Simulation summary

crystal & symmetry & functional & result \\
\hline
Ca2Yb(BO3)2 & C2/m & r²SCAN & electrons per atom (filled shells, O 2p) 5.0; band centre from the Fermi level (filled shells, O 2p) -7.02 eV \\
Sr$_5$Ca$_3$Mn$_7$FeO$_{24}$ & Cm, #8 & r2SCAN+U & electrons per atom (filled shells, Mn 3d) 4.8; band centre from the Fermi level (filled shells, Mn 3d) -4.22 eV; electrons per atom (filled shells, Fe 3d) 5.6; band centre from the Fermi level (filled shells, Fe 3d) -5.75 eV; electrons per atom (filled shells, O 2p) 5.1; band centre from the Fermi level (filled shells, O 2p) -2.49 eV \\
SrCuAuSi$_2$ & I$\bar{4}$m2, #119 & r²SCAN & electrons per atom (filled shells, Cu 3d) 9.7; band centre from the Fermi level (filled shells, Cu 3d) -3.19 eV; electrons per atom (filled shells, Au 5d) 9.6; band centre from the Fermi level (filled shells, Au 5d) -5.53 eV; electrons per atom (filled shells, Si 3p) 3.4; band centre from the Fermi level (filled shells, Si 3p) -3.20 eV \\
C$_4$H$_{10}$Cl$_2$S$_2$Zn & P2$_1$/c, #14 & r2SCAN+rVV10 & electrons per atom (filled shells, Zn 3d) 10; band centre from the valence band top (filled shells, Zn 3d) -5.24 eV; electrons per atom (filled shells, C 2p) 3.4; electrons per atom (filled shells, H 1s) 0.7; band centre from the valence band top (filled shells, H 1s) -5.35 eV; electrons per atom (filled shells, S 3p) 4.2 \\